formula & system & theory & remark & peak interlayer shear stress (out of AbbA BcA stacking) [MPa] \\
\hline
bilayer of SnSSe (S-Sn-Se from the bottom) on GaSe sliding from AbbA BcA to AbbA CaB stacking & stacking listed bottom to top, anions in uppercase, layers strained to a common in-plane lattice constant & r2SCAN+rVV10 & not checked against measurements; the shear stress is rough & 347 \\